DFT results

When Sr2PtAl (Amm2) is calculated with r2SCAN, the formation energy from the elements is -0.66 eV per atom.